Simulation summary

clean RuAl(110), C atom (bonded to H and 2 C, and to Ru of the surface; one of 3 alike) of intact adsorbed pyridine, adsorbate coverage of 1.00 per nm² by PBEsol ΔSCF on r2SCAN+rVV10 geometries (remark: its lab check passed, but had no case like this) -> binding energy E$_b$ of the carbon 1s level with respect to the Fermi energy after calibration to one experimental line 284.29 eV
(101)-oriented α-cristobalite SiO$_2$ with surface concentrations of 2.4 × 10¹⁴ OSi(CH3)3/cm² and 2.4 × 10¹⁴ OH/cm², C atom (in C5H2F6O2; bonded to H and 2 C) of reacted hexafluoroacetylacetone (enol) (turned into C6H5F6O2 (with CH3 from the slab, on Si)), adsorbate coverage of 0.61 per nm² by HSE06 ΔSCF on r2SCAN+rVV10 geometries (remark: its lab check passed, but had no case like this; one of several forms of this termination; other products may be lower) -> C 1s core-level binding energy (CLBE, from the surface's pre-adsorption vacuum level, aligned to one measured peak) 289.64 eV
amorphous HfO$_2$ with a surface OH density of 6.7 nm⁻², C atom (bonded to 3 H and Al; 0.3 Å below the adsorbate-free surface's top heavy atom) of intact adsorbed AlMe2(OiPr), adsorbate coverage of 0.84 per nm² by HSE06 ΔSCF on r2SCAN+rVV10 geometries (remark: its lab check passed, but had no case like this; one small patch, and a learned potential made the glass) -> C 1s core-level binding energy (CLBE, from the surface's pre-adsorption vacuum level, aligned to one measured peak) 287.31 eV
bare CoSi2(111), ending in a Si-Co-Si trilayer, C atom (bonded to 2 H and 2 C; one of 2 alike) of intact adsorbed BuSH, coverage 0.91 per nm² by RPBE ΔSCF on r2SCAN+rVV10 geometries (remark: its lab check passed, but had no case like this; the hole is probably overscreened in this small cell) -> binding energy E$_b$ of the carbon 1s level with respect to the Fermi energy after calibration to one experimental line 284.83 eV
clean α-Al$_2$O$_3$(0001), C atom (in C4H12NSi; bonded to 2 H, N and C; one of 2 alike) of reacted SiH3(NEt2) (split into C4H12NSi (on Al and O) and H (on Al)), adsorbate coverage of 0.73 per nm² by PBEsol ΔSCF on r2SCAN+rVV10 geometries (remark: its lab check passed, but had no case like this; other products may be lower) -> C 1s core-level binding energy (CLBE, from the surface's pre-adsorption vacuum level, aligned to one measured peak) 291.04 eV
clean monoclinic ZrO$_2$(-111) surface, C atom (in C4F4; bonded to F and C, and to O of the surface) of reacted hexafluorobutadiene (split into C4F4 (on O and Zr) and 2 × F (on Zr)), adsorbate coverage of 0.75 per nm² by HSE06 ΔSCF on r2SCAN+rVV10 geometries (remark: its lab check passed, but had no case like this; other products may be lower; less sure, as electrons probably drifted into a level that the hole pulls down) -> C 1s core-level binding energy (CLBE, from the surface's pre-adsorption vacuum level, aligned to one measured peak) 295.50 eV
bare Ru(0001), C atom (in C4CrO4; bonded to O and Cr, and to 2 Ru of the surface) of reacted Cr(CO)6 (split into C4CrO4 (on Ru) and 2 × CO (on Ru)), coverage 0.99 per nm² by r2SCAN ΔSCF on r2SCAN+rVV10 geometries (remark: its lab check passed, but had no case like this; other products may be lower) -> binding energy E$_b$ of the carbon 1s level with respect to the Fermi energy after calibration to one experimental line 284.83 eV
bare Mo(110) slab, C atom (in C5H13O2Si; bonded to 2 H and 2 C) of reacted Si(nPr)(OMe)3 (split into C5H13O2Si (on Mo) and CH3O (on Mo)), adsorbate coverage of 0.65 per nm² by RPBE ΔSCF on r2SCAN+rVV10 geometries (remark: its lab check passed, but had no case like this; other products may be lower) -> binding energy E$_b$ of the carbon 1s level with respect to the Fermi energy after calibration to one experimental line 285.06 eV
Si(100)-(2×1) with every dimer capped by one OH and one H, the OH groups aligned on one side of the row, C atom (in C5H9N2, which has no bond to the surface; bonded to 3 H and N; C-N 1.46 Å) of reacted 1,3-dimethylimidazol-2-ylidene (turned into C5H9N2 (with H from the slab, with no bond to the surface)), adsorbate coverage of 0.85 per nm² by r2SCAN ΔSCF on r2SCAN+rVV10 geometries (remark: other products may be lower) -> C 1s core-level binding energy (CLBE, from the surface's pre-adsorption vacuum level, aligned to one measured peak) 291.44 eV